DFT results

a Si dangling bond (backed by three C) near the interface of SiO2 on 4H-SiC(11-20), 0.8 Å into the 4H-SiC from interface 1, total charge 0, reaction: Si-H + H2O → Si-OH + H2
functional: HSE06
remark: one path at one site in one model; the products have a lower arrangement; not checked against measurements
energy of the final configuration relative to an isolated uncharged passivated centre and one H2O molecule in vacuum: 1.19 eV